DFT results

Compound, Space group, Theory, Remark, Result
Cs3Na3H4F2, "Amm2, #38", HSE06, -, calculated energy gap 2.7 eV
PdAgO2, "C2/m, #12", PBEsol, without LO-TO splitting, highest-frequency Γ mode without LO–TO splitting 633 cm⁻¹